Simulation summary

When a Ga atom (bonded to 4 O; 3.24 Å from the defect) at interstitial H (charge +1; as a hydroxyl; nearest metals Ga at 2.4 Å, Zn at 2.5 Å, In at 2.9 Å, Zn at 2.9 Å and Zn at 3.0 Å) in amorphous InGaZnO4 of low density (5.24 g/cm³) is calculated with DFT-r2SCAN (remark: not checked against measurements; a learned potential made the glass; includes a lasting rearrangement of the glass; without the cell's charged background, about 0.2 eV higher per unit of positive charge; with the core hole its sign may differ), the ΔEB(Ga 1s, initial state) with respect to the pristine-film Ga average is -0.23 eV and the Ga 1s binding energy shift in the initial-state approximation, relative to the same atom without the defect is 0.02 eV.